A C atom (bonded to 1 O at 1.49 Å and 3 Si at 1.86 to 1.95 Å; 0.7 Å into the 4H-SiC from the interface at the C face (000-1) of 4H-SiC) in a stack of SiO2 on the polar faces of 4H-SiC was studied in HSE06 (remark: one small model of the interface), where its intrinsic-atomic-orbital (IAO) charge of C (ground state) equals -0.57 e.
dissociative ionization of gas-phase WSF₃ by electron impact to give WF₃⁺ + S + 2e⁻ was studied in r2SCAN-D4//ωB97X-D3(BJ) (remark: not checked against measurements; a ground state's spin is unsure), where its thermochemical threshold energy at 0 K equals 13.55 eV.